DFT results

C$_{18}$H$_{10}$Cl$_2$N$_2$O$_4$ [#14] by r2SCAN+rVV10 -> electron band mass 6.00 m0
C$_{18}$H$_{14}$N$_2$ [#7] by r2SCAN+rVV10 -> electron band mass 3.30 m0
SrGeP2 [I-42d] by r2SCAN -> electron band mass 0.44 m0
PdCa$_6$O$_8$ [#225] by r2SCAN -> electron band mass 1.00 m0
YP$_5$O$_{14}$ [#62] by r2SCAN -> electron band mass 0.57 m0
C$_{11}$H$_{16}$ClNO$_3$ [#2] by r2SCAN+rVV10 -> electron band mass 27.00 m0
PaTm$_3$Cs$_3$S$_8$ [#166] by r2SCAN+rVV10 -> electron band mass 0.59 m0
TiRb$_2$SeS$_2$ [#2] by r2SCAN+rVV10 -> electron band mass 18.00 m0
PdS$_2$Cl$_6$ [#2] by r2SCAN+rVV10 -> electron band mass 1.90 m0
Ba$_6$As$_2$NBr$_3$ [#12] by r2SCAN+rVV10 -> electron band mass 0.60 m0
Ag$_2$B$_2$Se$_3$S [#5] by r2SCAN -> electron band mass 0.33 m0
K2LiGaAs2 [Cmce] by r2SCAN -> electron band mass 0.19 m0
BaInPbH [P3m1] by r2SCAN+rVV10 -> electron band mass 0.04 m0
Mn$_2$SO$_5$H$_2$ [#62] by r2SCAN+U -> electron band mass 1.80 m0
Cr2O3 [R-3c] by r2SCAN+U -> electron band mass 2.90 m0
WO(SO4)2 [P21/c] by r2SCAN+rVV10 -> electron band mass 13.00 m0
CrHo$_2$O$_6$ [#15] by r2SCAN -> electron band mass 5.50 m0
ZnCd$_2$MgO$_4$ [#74] by r2SCAN -> electron band mass 0.21 m0
NaCaCuF6 [P-31c] by r2SCAN -> electron band mass 18.00 m0
CuFe$_2$P$_3$O$_{12}$ [#167] by r2SCAN+U -> electron band mass 4.50 m0
alpha-AlLiH$_4$ by r2SCAN -> electron band mass 0.64 m0
FeCa$_4$N$_4$ [#73] by r2SCAN -> electron band mass 6.20 m0
IrMgY$_2$O$_6$ [#14] by r2SCAN -> electron band mass 12.00 m0
La3AlVS7 [P63] by r2SCAN -> electron band mass 5.50 m0
InK$_2$I$_3$ [#71] by r2SCAN+rVV10 -> electron band mass 0.44 m0
Na$_7$O$_2$I$_2$Cl [#139] by r2SCAN -> electron band mass 0.35 m0
C$_5$H$_2$N$_2$O$_6$U [#15] by r2SCAN+rVV10 -> electron band mass 12.00 m0
InAu$_2$NiO$_6$ [#15] by r2SCAN+U -> electron band mass 6.20 m0
Tl$_2$K$_2$P$_2$S$_6$ [#12] by r2SCAN+rVV10 -> electron band mass 0.72 m0
CsCuF4 [I4/mcm] by r2SCAN -> electron band mass 11.00 m0
RbBC$_4$N$_4$ [#88] by r2SCAN -> electron band mass 17.00 m0
Y$_6$CmO$_{12}$ [#148] by r2SCAN -> electron band mass 3.00 m0